Computed values

Calculations on the 237Np Mössbauer spectrum of Rb2PbNpBr8 in P2/m with DFT (r2SCAN) yield an isomeric shift of Np referred to NpAl₂ of -1 mm/s.
With DFT (r2SCAN), we obtain for the 237Np Mössbauer spectrum of CsInNpF6 in P312 an isomeric shift of Np referred to NpAl₂ of -7 mm/s.
With DFT (r2SCAN), we obtain for the 237Np Mössbauer effect in NpNa₅O₆ in C2/m, #12 an isomeric shift of Np referred to NpAl₂ of -82 mm/s, an e²qQ for Np of 25.53 mm/s, a main component V_zz of the EFG tensor at Np of 13.1 ×10²¹ V/m² and an EFG asymmetry (Np) of 0.53.
With DFT (r2SCAN), we obtain for the 237Np Mössbauer effect in NpLi₂Rb₃Cl₉ in P-3m1, #164 an isomeric shift of Np referred to NpAl₂ of -5 mm/s.
With r²SCAN+rVV10, we obtain for the 237Np Mössbauer effect in NpSr₂S₄ in Pbam, #55 an isomeric shift of Np referred to NpAl₂ of -4 mm/s.
Calculations on the 237Np Mössbauer effect in NpGaRb₂Br₆ in P2₁/c, #14 with DFT (r2SCAN) yield an isomeric shift of Np referred to NpAl₂ of 29 mm/s.
Calculations on the 237Np Mössbauer spectrum of Sr2HgNpO6 in C2/m with DFT (r2SCAN) yield an isomeric shift of Np referred to NpAl₂ of -61 mm/s.
Calculations on the 237Np Mössbauer effect in Np₃K₅O₁₂ in P-62m, #189 with DFT (r2SCAN) yield an isomeric shift of Np referred to NpAl₂ of -61 mm/s.
Calculations on the 237Np Mössbauer effect in NpLiRbBr₆ in P-31c, #163 with DFT (r2SCAN) yield an isomeric shift of Np referred to NpAl₂ of -2 mm/s.
With r²SCAN+rVV10, we obtain for the 237Np Mössbauer effect in NpNa₂Cs₂Te₄ in C2/m, #12 an isomeric shift of Np referred to NpAl₂ of 6 mm/s.
Calculations on the 237Np Mössbauer effect in NpCu₂K₂Se₄ in C2/m, #12 with r²SCAN+rVV10 yield an isomeric shift of Np referred to NpAl₂ of 4 mm/s.
With r²SCAN+rVV10, we obtain for the 237Np Mössbauer spectrum of NpSbBr6 in C2 an isomeric shift of Np referred to NpAl₂ of 28 mm/s.
Calculations on the 237Np Mössbauer effect in NpIn₂SbO₈ in Cmmm, #65 with DFT (r2SCAN) yield an isomeric shift of Np referred to NpAl₂ of -34 mm/s.
With DFT (r2SCAN), we obtain for the 237Np Mössbauer effect in NpIn₂HgCl₆ in R3, #146 an isomeric shift of Np referred to NpAl₂ of -4 mm/s.
Calculations on the 237Np Mössbauer effect in FeNp in Fd-3m, #227 with DFT (r2SCAN) yield an isomeric shift of Np referred to NpAl₂ of -28 mm/s and an e²qQ for Np of 0.00 mm/s.
Calculations on the 237Np Mössbauer effect in NpAg₂Rb₂Se₄ in C2/m, #12 with r²SCAN+rVV10 yield an isomeric shift of Np referred to NpAl₂ of 4 mm/s.
Calculations on the 237Np Mössbauer effect in NpK₂RbO₅ in Immm, #71 with DFT (r2SCAN) yield an isomeric shift of Np referred to NpAl₂ of -82 mm/s, an e²qQ for Np of -95.67 mm/s, a main component V_zz of the EFG tensor at Np of -48.9 ×10²¹ V/m² and an EFG asymmetry (Np) of 0.02.
With DFT (r2SCAN), we obtain for the 237Np Mössbauer spectrum of NpPu4O10 in I4/m an isomeric shift of Np referred to NpAl₂ of -6 mm/s.
With DFT (r2SCAN), we obtain for the 237Np Mössbauer effect in Np₃GaNa₃S₈ in R-3m, #166 an isomeric shift of Np referred to NpAl₂ of 11 mm/s.
Calculations on the 237Np Mössbauer effect in ZrNp₃Na₄S₈ in R-3m, #166 with DFT (r2SCAN) yield an isomeric shift of Np referred to NpAl₂ of 20 mm/s.
Calculations on the 237Np Mössbauer effect in NpTlCsF₆ in P312, #149 with DFT (r2SCAN) yield an isomeric shift of Np referred to NpAl₂ of -7 mm/s.
Calculations on the 237Np Mössbauer effect in NpNiLaO₆ in P-31c, #163 with DFT (r2SCAN) yield an isomeric shift of Np referred to NpAl₂ of -82 mm/s.
Calculations on the 237Np Mössbauer effect in V₃NpCs₂F₁₂ in C2/m, #12 with DFT (r2SCAN) yield an isomeric shift of Np referred to NpAl₂ of 38 mm/s.
With DFT (r2SCAN), we obtain for the 237Np Mössbauer spectrum of Fr4NpO5 in I4 an isomeric shift of Np referred to NpAl₂ of -55 mm/s.
Calculations on the 237Np Mössbauer effect in NpLa₃Cs₄S₈ in R-3m, #166 with r²SCAN+rVV10 yield an isomeric shift of Np referred to NpAl₂ of 23 mm/s.
With r²SCAN+rVV10, we obtain for the 237Np Mössbauer spectrum of Sr2UNpS6 in P21/c an isomeric shift of Np referred to NpAl₂ of -4 mm/s.
With DFT (r2SCAN), we obtain for the 237Np Mössbauer effect in TaNpK₂O₆ in Fm-3m, #225 an isomeric shift of Np referred to NpAl₂ of -38 mm/s.
With DFT (r2SCAN), we obtain for the 237Np Mössbauer spectrum of Ag6NpCl12 in R-3 an isomeric shift of Np referred to NpAl₂ of -4 mm/s.
With DFT (r2SCAN), we obtain for the 237Np Mössbauer effect in NpCaRbCl₆ in P-31c, #163 an isomeric shift of Np referred to NpAl₂ of 29 mm/s.
With DFT (r2SCAN), we obtain for the 237Np Mössbauer effect in NpFeO₄ in P2₁/c, #14 an isomeric shift of Np referred to NpAl₂ of -55 mm/s.
Calculations on the 237Np Mössbauer spectrum of Cs4NpPu3Se8 in R-3m with r²SCAN+rVV10 yield an isomeric shift of Np referred to NpAl₂ of 22 mm/s.
Calculations on the 237Np Mössbauer effect in NpLiRb₂Cl₆ in C2/m, #12 with DFT (r2SCAN) yield an isomeric shift of Np referred to NpAl₂ of 29 mm/s.